{"compound": "Br3SiTb3", "space_group": "I4132", "method": "r2SCAN", "electron–phonon coupling constant λ": 0.26, "Σλ_ν/λ for the three lowest phonon branches (ν = 1–3) [%]": 4, "superconducting transition temperature neglecting 4f magnetic moments [K]": 0.00, "T_c (anisotropic gap, no 4f moments) [K]": 0.00, "electronic heat capacity coefficient renormalised by electron-phonon coupling [mJ/(K² mol of formula units)]": 6.9, "density of states at the Fermi level for both spins [per eV per atom]": 0.33}
{"compound": "MgO5SiTi", "space_group": "Cc", "method": "r2SCAN", "powder SHG coefficient [pm/V]": 5.92, "maximum SHG coefficient d for parallel pump and harmonic polarizations [pm/V]": 13.2, "Miller's delta [pm/V]": 0.244}
{"compound": "CN2OSn2", "space_group": "Pccn", "method": "r2SCAN", "ε_inf": 5.66, "ionic contribution to the dielectric constant": 29.1, "refractive index": 2.38, "Δn": 0.272, "reflectivity below the band gap": 0.167, "electronic polarizability [Å³ per formula unit]": 14.9}
{"compound": "C12H6N4O2Zn", "space_group": "Pc", "system": "mobile electrons", "method": "r2SCAN+SOC", "remark": "The electrons are so heavy that they may hop rather than move in bands, which the calculation assumes", "Seebeck coefficient at 300 K and a carrier concentration of 1e+18 cm⁻³ [μV/K]": -710, "Seebeck coefficient at 300 K and a carrier concentration of 1e+19 cm⁻³ [μV/K]": -512, "Seebeck coefficient at 300 K and a carrier concentration of 1e+20 cm⁻³ [μV/K]": -312, "Seebeck coefficient at 300 K and a carrier concentration of 1e+21 cm⁻³ [μV/K]": -106}
{"compound": "As4Ni4Ti2Zr", "space_group": "Pm", "method": "HSE06+SOC", "intrinsic conductivity per unit relaxation time (σ/τ) at T = 300 K [×10¹⁸ per Ω m s]": 22, "intrinsic conductivity per unit relaxation time (σ/τ) at T = 600 K [×10¹⁸ per Ω m s]": 25, "intrinsic conductivity per unit relaxation time (σ/τ) at T = 900 K [×10¹⁸ per Ω m s]": 28}
{"compound": "Cm6HfO12", "space_group": "R-3", "system": "at 600 kelvin", "method": "r2SCAN", "phonon thermal conductivity in the a direction inside one 100 nm grain [W/(m K)]": 2.1, "b-axis lattice thermal conductivity of a single 100 nm grain [W/(m K)]": 2.1, "c-axis κ_ph within one 100 nm crystallite [W/(m K)]": 2.1}
{"compound": "Ca3Cu2P4Zn2", "space_group": "P-3m1", "system": "at 300 kelvin", "method": "r2SCAN", "cutoff frequency for 50% of the phonon heat transport in 100 nm grains [cm⁻¹]": 86, "cutoff frequency for 90% of the phonon heat transport in 100 nm grains [cm⁻¹]": 150}
{"compound": "B2S4Sn", "space_group": "Cccm", "system": "positive charge carriers (holes)", "method": "r2SCAN+SOC", "Seebeck coefficient at 300 K and a carrier concentration of 1e+18 cm⁻³ [μV/K]": 570, "Seebeck coefficient at 300 K and a carrier concentration of 1e+19 cm⁻³ [μV/K]": 372, "Seebeck coefficient at 300 K and a carrier concentration of 1e+20 cm⁻³ [μV/K]": 179, "Seebeck coefficient at 300 K and a carrier concentration of 1e+21 cm⁻³ [μV/K]": 41}
{"compound": "Au2O3", "space_group": "Fdd2", "system": "at 600 kelvin", "method": "r2SCAN", "median mean free path (MFP) of heat-conducting phonons [nm]": 57, "median group velocity of heat-carrying phonons [km/s]": 2.1, "κ-weighted median phonon relaxation time [ps]": 25}
{"compound": "Br2Cr", "space_group": "C2/m", "method": "r2SCAN+U+rVV10", "remark": "without LO-TO splitting", "highest-frequency Γ mode without LO–TO splitting [cm⁻¹]": 277}
{"compound": "Al(OH)2I·2H2O", "space_group": "C2/c", "method": "r2SCAN+rVV10", "vibrational free energy F_vib at T = 50 K [meV/atom]": 186, "vibrational free energy F_vib at T = 100 K [meV/atom]": 184, "vibrational free energy F_vib at T = 200 K [meV/atom]": 176, "vibrational free energy F_vib at T = 298 K [meV/atom]": 163, "vibrational free energy F_vib at T = 600 K [meV/atom]": 97, "vibrational free energy F_vib at T = 1000 K [meV/atom]": -34}
{"compound": "Ca2LaN4Ta", "space_group": "Pmn21", "method": "r2SCAN", "remark": "without LO-TO splitting", "highest-frequency Γ mode without LO–TO splitting [cm⁻¹]": 798}
{"compound": "Sr3NiPtO6", "space_group": "R-3c", "method": "r2SCAN+U", "O c-axis RMS displacement at 298 K [Å]": 0.085, "root-mean-square displacement of oxygen perpendicular to the c axis at 298 K [Å]": 0.084}
{"compound": "LiC5H3O2N4·2H2O", "space_group": "P1", "method": "r2SCAN and r2SCAN+rVV10", "ε_inf": 2.75, "ionic contribution to the dielectric constant": 1.37, "refractive index": 1.66, "Δn": 0.361, "reflectivity below the band gap": 0.061, "electronic polarizability [Å³ per formula unit]": 16.4}
{"compound": "Cs3Ti2Br9", "space_group": "Cmc21", "method": "r2SCAN+U+rVV10 and HSE06", "static relative permittivity": 7}
{"compound": "Al3Fe2Si", "space_group": "Fd-3m", "method": "r2SCAN", "single-axis rms displacement u_rms (Fe, 298 K) [Å]": 0.062, "single-axis rms displacement u_rms (Al, 298 K) [Å]": 0.074, "single-axis rms displacement u_rms (Si, 298 K) [Å]": 0.070}